Calculated properties

## orthorhombic InMgPbNaSe$_{4}$ in Imma
r2SCAN results
net moment: 0.00 μB per atom

## V2RhIr in Amm2
r2SCAN results
remark: the magnetic order is undecided
net moment: 0.00 μB per atom

## rhombohedral PbCd$_{17}$Ba in R3m
r2SCAN results
net moment: 0.00 μB per atom

## tetragonal Ti$_{4}$ZnN$_{5}$ in I4/m
r2SCAN results
net moment: 0.00 μB per atom

## monoclinic NbTaO$_{4}$ in C2/m
r2SCAN results
net moment: 0.00 μB per atom

## tetragonal AlInAu$_{2}$Te$_{4}$ in I-4
r2SCAN+rVV10 results
net moment: 0.00 μB per atom

## orthorhombic Be$_{2}$ZnO$_{3}$ in Cmc2$_{1}$
HSE06 results
net moment: 0.00 μB per atom

## cubic Ru$_{3}$PaB in Pm-3m
r2SCAN results
net moment: 0.00 μB per atom

## rhombohedral Zn$_{17}$Na$_{2}$ in R-3m
PBEsol results
net moment: 0.00 μB per atom

## orthorhombic InCsO$_{2}$ in Pnma
r2SCAN results
net moment: 0.00 μB per atom

## hexagonal Pd$_{3}$Fe in P6$_{3}$/mmc
r2SCAN results
net moment: 1.07 μB per atom
measured: Pd3Fe (Cu3Au type, Pm-3m): saturation moment per atom 1.1 μB (polycrystal, atomically ordered, extrapolated to 0 K, magnetisation)

## orthorhombic Mo$_{2}$HfO$_{8}$ in Pmn2$_{1}$
r2SCAN+rVV10 results
net moment: 0.00 μB per atom

## cubic Sc$_{3}$BSb in Pm-3m
r2SCAN results
net moment: 0.00 μB per atom

## cubic Zr$_{8}$Sc$_{19}$N$_{26}$ in Fm-3m
r2SCAN results
net moment: 0.00 μB per atom

## rhombohedral In$_{7}$GeO$_{12}$ in R-3
r2SCAN results
net moment: 0.00 μB per atom

## hexagonal Hf$_{5}$Ge$_{3}$C in P6$_{3}$/mcm
r2SCAN results
net moment: 0.00 μB per atom

## tetragonal BiSn$_{2}$In$_{4}$ in I4/mmm
r2SCAN results
net moment: 0.00 μB per atom

## monoclinic BiAsO$_{3}$ in P2$_{1}$/c
r2SCAN+D4 results
net moment: 0.00 μB per atom

## tetragonal Mo$_{3}$WTa$_{2}$ in P4mm
r2SCAN results
net moment: 0.00 μB per atom

## rhombohedral Hf$_{4}$SbN$_{4}$Br$_{2}$ in R-3m
r2SCAN+rVV10 results
net moment: 0.00 μB per atom

## triclinic NO$_{4}$SF in P1
rev-vdW-DF2 results
net moment: 0.00 μB per atom

## rhombohedral CoBO$_{3}$ in R-3c
HSE06 results
net moment: 0.00 μB per atom

## CaRe2O8 in P-3
r2SCAN results
net moment: 0.00 μB per atom

## tetragonal Fe$_{3}$Te in P4/nmm
PBEsol results
remark: the magnetic order is undecided
net moment: 0.00 μB per atom